With r2SCAN and r2SCAN+rVV10, we obtain for As2O4Sr (C2, No. 5) (remark: signs depend on the cell's orientation) a linear electro-optic coefficient r41 of 0.06 pm/V and a linear electro-optic coefficient r63 of 0.02 pm/V.
Calculations on CaMg3O12Si4 (C2, No. 5) with DFT-r2SCAN (remark: signs depend on the cell's orientation) yield a linear electro-optic coefficient r41 of -0.20 pm/V and a linear electro-optic coefficient r52 of -0.08 pm/V.
Calculations on KNdSiS4 (P21) with r2SCAN and r2SCAN+rVV10 (remark: signs depend on the cell's orientation) yield a linear electro-optic coefficient r22 of -1.17 pm/V, a linear electro-optic coefficient r32 of 1.13 pm/V, a linear electro-optic coefficient r12 of 1.09 pm/V, a linear electro-optic coefficient r52 of -0.72 pm/V, a linear electro-optic coefficient r43 of 0.43 pm/V and a linear electro-optic coefficient r61 of 0.28 pm/V.
Calculations on SeS (C2) with r2SCAN and r2SCAN+rVV10 (remark: signs depend on the cell's orientation) yield a linear electro-optic coefficient r63 of -3.35 pm/V, a linear electro-optic coefficient r22 of -2.49 pm/V, a linear electro-optic coefficient r52 of -2.14 pm/V, a linear electro-optic coefficient r41 of -2.00 pm/V, a linear electro-optic coefficient r12 of 1.37 pm/V and a linear electro-optic coefficient r43 of -1.10 pm/V.
With DFT-r2SCAN, we obtain for O6Sc2Te (P321, No. 150) (remark: signs depend on the cell's orientation) a linear electro-optic coefficient r41 of 0.51 pm/V and a linear electro-optic coefficient r11 of 0.18 pm/V.
With DFT-r2SCAN, we obtain for Zn3BeS4 (I-42m) (remark: signs depend on the cell's orientation) a linear electro-optic coefficient r41 of 1.28 pm/V and a linear electro-optic coefficient r63 of 1.28 pm/V.
With DFT-r2SCAN, we obtain for Cu2GeSe4Sr (Ama2, No. 40) (remark: signs depend on the cell's orientation) a linear electro-optic coefficient r33 of -2.88 pm/V, a linear electro-optic coefficient r51 of 1.26 pm/V, a linear electro-optic coefficient r13 of 0.64 pm/V, a linear electro-optic coefficient r42 of -0.63 pm/V and a linear electro-optic coefficient r23 of -0.61 pm/V.
Calculations on NaNbS6 (Cc, No. 9) with DFT-r2SCAN (remark: signs depend on the cell's orientation) yield a linear electro-optic coefficient r11 of -1.77 pm/V, a linear electro-optic coefficient r23 of 1.33 pm/V, a linear electro-optic coefficient r42 of 0.72 pm/V, a linear electro-optic coefficient r53 of -0.53 pm/V, a linear electro-optic coefficient r62 of 0.32 pm/V and a linear electro-optic coefficient r31 of -0.32 pm/V.
With DFT-r2SCAN, we obtain for YAB (Al3B4O12Y) (R32, No. 155) (remark: signs depend on the cell's orientation) a linear electro-optic coefficient r11 of 1.42 pm/V and a linear electro-optic coefficient r41 of 0.12 pm/V.
With DFT-r2SCAN, we obtain for La4O4Se3 (Amm2, No. 38) (remark: signs depend on the cell's orientation) a linear electro-optic coefficient r51 of 8.75 pm/V, a linear electro-optic coefficient r13 of 8.47 pm/V, a linear electro-optic coefficient r33 of 1.39 pm/V, a linear electro-optic coefficient r23 of -0.15 pm/V and a linear electro-optic coefficient r42 of -0.15 pm/V.
Calculations on GaMg2N4P (Pmn2_1, No. 31) with DFT-r2SCAN (remark: signs depend on the cell's orientation) yield a linear electro-optic coefficient r13 of 0.53 pm/V, a linear electro-optic coefficient r33 of -0.52 pm/V, a linear electro-optic coefficient r51 of 0.32 pm/V, a linear electro-optic coefficient r23 of 0.22 pm/V and a linear electro-optic coefficient r42 of 0.01 pm/V.
Calculations on AlSb (F-43m) with r2SCAN and r2SCAN+rVV10 (remark: signs depend on the cell's orientation) yield a linear electro-optic coefficient r41 of -1.85 pm/V.